DFT results

alpha-Ta2C (space group P-3m1) was studied in HSEsol, where its calculated band gap equals 0.00 eV. In experiments on it, the band gap is 0 eV (a metal, no gap).
HfSi6CGe6 (space group Cm) was studied in r²SCAN, where its calculated band gap equals 0.00 eV.
Within HSE, Mg<sub>2</sub>CdZnTe<sub>4</sub> (space group Cm) (-1.5% strain along the [001] axis, no transverse cell relaxation) is found to have a calculated band gap of 2.33 eV.
Within GGA-PBEsol, LiCd2AlTe4 (space group I-42m) is found to have a calculated band gap of 1.54 eV.
C<sub>6</sub>H<sub>8</sub>B<sub>2</sub>Se<sub>4</sub> (space group P-1) was studied in HSE06+D3, where its calculated band gap equals 3.22 eV.
Within HSE, BaHgCu2P2 (space group P-3m1) is found to have a calculated band gap of 0.00 eV.
Within PBEsol+DMFT, SnZrVTe6 (space group Cm) is found to have a calculated band gap of 0.00 eV.
TbTe (space group Fm-3m) (-2% biaxial strain parallel to (110)) was studied in LDA (VWN), where its calculated band gap equals 0.00 eV.